When an excess Ir atom in non-crystalline Si3N4 (charge state +2, EF at midgap, averaged over the lowest-energy site of each cell) is calculated with DFT (r2SCAN) (remark: not checked against measurements; a learned potential made the glass; the guest binds to a flaw of the glass in some cells), the insertion energy relative to bulk Ir is 4.42 eV and the incorporation energy relative to an isolated Ir atom is -2.69 eV.
When the removal of one surface atom as SiBr(g) on initially bare Si0.5Ge0.5(100), with buckled dimers (p(2×2)), after adsorbing 6.5 Br per nm² (1.23 nm² cell) is calculated with rev-vdW-DF2//r2SCAN+rVV10 (remark: not checked against measurements; an upper bound; one random arrangement of the alloy), the ΔE_removal at the most favorable site found, with any ligands drawn from the surface is 4.81 eV.
When Si-O bond breaking by liquid water in a cluster model of HSQ (SiH2(OSiH3)-OSiH3) (in neat water with 3 additional explicit waters, associative route) is calculated with ωB97M-V/C-PCM//B3LYP-D4 (remark: this method missed its lab check; the change with temperature is unreliable), the lg(k/s⁻¹) per bond from Eyring theory in pure H2O at 80 °C is -0.8 and the lg(k/s⁻¹) per bond from Eyring theory in pure H2O at 160 °C is 0.1.
We ran LAK on substitutional O at the N site in an amorphous Ta2O5 stack between TiN(001) electrodes (interface 1, first electrode layer from the oxide, 1 tantalum and 5 titanium neighbours, N = 8.6×10¹³ cm⁻²) (remark: one site in one model) and found that its Bader charge of the O atom is -1.46 e.
We ran PBEsol (partly with r2SCAN force constants) + T-matrix and Boltzmann transport on a Fe interstitial defect (Fe_i) in carbon (#227) (charge state 0, 2 unpaired spins, defect concentration 1e20 cm⁻³) (remark: the same calculation in r2SCAN missed its lab check; leaves out scattering by the defect's spin or reorientation; from a small supercell, whose images affect the defect strongly) and found that its κL at 200 K is 735 W/mK, its κL at 400 K is 343 W/mK and its κL at 600 K is 302 W/mK.
When Mg segregated at the fcc Rh Σ5 (210)[001] symmetric tilt GB (on Rh sites, solute coverage 1.24 atoms/nm²) is calculated with PBEsol + Landauer transport (remark: the same calculation in r2SCAN missed its lab check on pure metals' clean boundaries; may not be converged), the change in specific resistance relative to the clean grain boundary is 0.061 fΩ m², the resistance-area product is 0.379 fΩ m², the mean electron reflection probability is 47.0 % and the Landauer conductance per unit cross-sectional area is 1.240 ×10¹⁵ S/m².
When polar orthorhombic (Pca21) ZrO2 with Mg on 3.12% of the cation sites and compensating vacancies on 1.56% of the O sites (clamped to the polar phase's (001) plane at +3% biaxial strain, in its own lowest orientation, one quasi-random Zr31MgO63 cell) is calculated with r2SCAN+rVV10 (remark: not checked against measurements), the energy relative to the polar orthorhombic Pca2_1 film is -22.7 meV per formula unit.
When the reaction Ru(tmm)(CO)3 → Ru(tmm)(CO)2* + CO (Ru(tmm)(CO)3 = tricarbonyl(trimethylenemethane)ruthenium) on TiN(111) with θ(O) = 1 at the next N sites and θ(H) = 1/3 on top of the O (in-plane cell area 0.93 nm², pressure of the gas 10 Pa) is calculated with transition-state theory on optB88-vdW//r2SCAN+rVV10 (remark: not checked against measurements; with estimated vibrations), the Ea,des of the gaseous product at 250 °C (Arrhenius) is 0.27 eV and the log10 of the first-order rate constant for desorption of the gaseous product in s⁻¹ at 250 °C is 11.2.
We ran DFT (r2SCAN) on a self-supporting film (orientation (001), thickness 0.61 nm) of titanium aluminide (#123) (3 atomic monolayers, Al termination top and bottom, 4-atom cell indexing) and found that its N(EF) is 0.375 states/(eV atom).
When a substitutional Ru impurity at the Al site (RuAl) in corundum (aluminum oxide) (total magnetic moment 1 μB for q = -4 and 0 μB for q = -5) is calculated with DD-r2SCAN (remark: one charge is never the lowest (negative U); an unsure charge correction; such values missed their lab check), the Franck–Condon shift dFC in charge state -4, from the geometry of charge state -5 is 1.36 eV, the Huang–Rhys factor for lattice relaxation after the charge-state change -5 → -4, evaluated in charge state -4 is 24, the ħΩ (charge -4, -4/-5 configuration coordinate) is 46 meV, the Franck–Condon shift dFC in charge state -5, from the geometry of charge state -4 is 1.39 eV, the Huang–Rhys factor for lattice relaxation after the charge-state change -4 → -5, evaluated in charge state -5 is 24 and the ħΩ (charge -5, -4/-5 configuration coordinate) is 48 meV.
We ran LAK ΔSCF on r2SCAN geometries on a Zn atom (neighbours O at 1.92, 1.93 and 1.96 Å; H at 1.64 Å; nearest metal Ga at 2.99 Å; 1.64 Å from the defect) at interstitial H (charge -1; as H on metal; nearest metals Zn at 1.6 Å, In at 1.8 Å, In at 3.2 Å, In at 3.4 Å and Ga at 3.5 Å) in amorphous In-Ga-Zn oxide (In:Ga:Zn = 2:1:1) (remark: not checked against measurements; a learned potential made the glass; usually not the lowest form at this charge; includes a lasting rearrangement of the glass; without the cell's charged background, about 0.2 eV higher per unit of positive charge) and found that its XPS chemical shift ΔEb of the Zn 2p level relative to its mean in the defect-free film is -0.39 eV.
We ran r2SCAN-D4//ωB97X-D3(BJ) on the gas-phase dissociative ionization e⁻ + SiCl2(OEt) → SiCl(OEt)⁺ + Cl + 2 e⁻ (remark: not checked against measurements) and found that its minimum energy thermochemically required for the reaction at 0 K is 11.69 eV.